A sheet of Sb2SeTe2 (+1% uniaxial strain along a shortest lattice vector) was studied in PBE+D3(BJ)+SOC (remark: doubtful), where its electron affinity χ equals 4.86 eV.